Simulation summary

* Be2Ru (space group P63/mmc), (10-10) surface, 7.5 Å film: DFT-HSE06 near-Fermi-level density of states (DOS, window half-width ≈ 0.2 eV) 0.396 states/eV per atom